Calculated properties

According to DFT-r2SCAN, cubic Li3NiH6 [Fm-3m, No. 225] has a density of H s states at the Fermi level of 0.045 per eV per atom of any kind.
At the DFT-r2SCAN level, tetragonal NdCu2Sn2 [P4/nmm, No. 129] shows a formation energy of -0.45 eV/atom.
According to r2SCAN+U, NiCrF6 [R-3] has a density of 3.99 g/cm³ and an energy above competing phases of -31 meV/atom.
According to DFT-r2SCAN, tetragonal TiSiAs [I4/mmm, No. 139] has a volume of 15.8 Å³/atom.
According to DFT-PBE, hexagonal BaVTe3 [P6_3/mmc, No. 194] has a net magnetic moment of 0.24 μB/atom.
According to r2SCAN+rVV10, RbClF4 [I4/mcm] has a density of 3.02 g/cm³, an energy above competing phases of 13 meV/atom and a cohesive energy of 2.54 eV/atom.
According to r2SCAN+U, orthorhombic lithium nickel vanadate [Cmcm, No. 63] has a largest atomic moment of 1.70 μB, a magnetisation of 0.00 T and a lead of parallel spins over the best other order of -2 meV per magnetic atom.
At the DFT-r2SCAN level, monoclinic Sr2MnRhO6 [P2_1/c, No. 14] shows a formation energy of -2.19 eV/atom.
At the DFT-HSE06 level, orthorhombic Mg2FeH4 [Cmcm, No. 63] shows a theoretical least direct gap of 2.43 eV.
According to r2SCAN+rVV10, hexagonal La5Sn3 [P6_3/mcm, No. 193] has a formation energy of -0.84 eV/atom.
According to r2SCAN+rVV10, monoclinic PtClF [P2_1, No. 4] has a volume of 18.4 Å³/atom.
When SrS (Fm-3m) is measured, the cohesive energy is 4.65 eV per atom (from formation heats). When SrS (NaCl type, Fm-3m) is measured, the density is 3.7 g/cm³. According to DFT-r2SCAN, SrS [Pm-3m] has a density of 4.08 g/cm³ and a cohesive energy of 4.54 eV/atom.